Compound & Symmetry & Functional & Result \\
\hline
tetragonal TaFeNiGa & I-4m2 & HSE & D(E) averaged from about 0.4 eV below to about 0.4 eV above E$_{F}$ 0.217 states/eV per atom; DOS spin polarization near E$_{F}$ 28.05 %; highest spin magnetic moment among all atomic sites 1.798 Bohr magnetons \\
orthorhombic TaNb$_{2}$Au$_{6}$Al$_{3}$ & Cmmm & DFT-LDA & D(E) averaged from about 0.4 eV below to about 0.4 eV above E$_{F}$ 0.504 states/eV per atom \\